Calculated properties

| formula | space group | system | theory | remark | result |
|---|---|---|---|---|---|
| Mo2RhNi | Pmmm | - | vdW-DF-cx | doubtful: it includes the strain energy of another functional's geometry | E_form -0.09 eV per atom |
| Ga5In3P2Sb6 | Pmm2 | S_P (next to 2 Ga and 2 In), substituted fraction x = 1/4 | PET-OMAD-S (machine-learned potential) | - | substitutional energy -0.37 eV |
| alpha-OsP4 | - | (010) face, film thickness 4.7 Å | DFT (PBEsol) | - | E_vac − E_CBM 5.03 eV |
| Cu4MgCaSi2Se6Te2 | Cm | - | DFT (PBEsol) | - | E_form -0.51 eV per atom |
| Ru3Nb2Ti | P4/mmm | (110) face, film thickness 8.6 Å | HSE06 hybrid DFT | doubtful: it includes the strain energy of another functional's geometry | γ_surf 2.45 J/m2 |
| Li2IrI6 | P-31m | - | rVV10 | - | E_form -0.91 eV per atom |
| Hf2S3Te | - | atomically thin sheet | DFT (PBEsol) | doubtful | vacuum work function 5.06 eV |
| Au2Pd8Te | C2/m | (100) face, film thickness 6.9 Å | DFT (PBEsol) | - | calculated bandgap energy 0.00 eV |